Computed values

With HSE06+D3, we obtain for tetragonal NaN3 [P4/mbm] a formation energy from the elements of -0.02 eV/atom. Experimentally, NaN3 (R-3m) has a formation enthalpy of 21.25 kJ/mol (298 K). Calculations on NiAs-type ScTe (10-11) with PBE yield a surface energy per unit area of 0.70 J m-2. Calculations on α-Zr2N2S with r²SCAN yield a total magnetic moment per atom of 0.00 μ_B/atom. With VASP (PBEsol), we obtain for Al-doped Ge (10^20.03 cm⁻³) grown at 850 °C (remark: an upper limit) a base-10 logarithm of the compensating charge per cubic centimeter of 12. With PET-MAD (on structures that it relaxed, not DFT), we obtain for hexagonal CaRu3Rh3P4 (20-21) [P-6m2] an Ea(N2(g) dissociative adsorption, MLIP//MLIP) of 1.25 eV and a MLIP activation barrier Ea for dissociation of adsorbed N2 at MLIP-optimized geometries of 2.51 eV. Calculations on the OV⁰ defect in cubic SiC with one germanium atom in a back position at a strain of (+0.5, +0.5, 0)% with VASP (PBE, k-mesh) yield a zero-phonon transition energy of 1.001 eV, a Huang–Rhys parameter S of 1.21 and a radiative lifetime τ_rad of 80.8 ns. With our DFT code (r²SCAN), we obtain for a GaAs–AlAs alloy (40% AlAs) with carbon doping of 10^16.1 cm⁻³, grown at 500 °C (anion share 0.2, hydrogen pressure 10^−1 bar) and post-annealed at 400 °C a log10 p (cm^-3) of 16.10, a thermal ionisation energy of the acceptor of 0.0357 eV and a solute supersaturation Δμ of 0.576 eV. With PBEsol, harmonic, we obtain for BaLuPt2 [Pmmn] a softest optical mode frequency at q = 0 in GGA-PBEsol (negative if unstable) of 32 cm^-1, a PBEsol wavenumber of the highest mode at q = 0 with no LO-TO correction of 138 cm^-1, a PBEsol frequency of the softest cell-doubling mode (negative values denote imaginary modes) of 14 cm^-1, a largest imaginary phonon frequency from PBEsol (shown as negative, 0 if none) of 0 cm^-1, a maximum phonon frequency (PBEsol) of 144 cm^-1 and an average phonon frequency (PBEsol) of 86 cm^-1.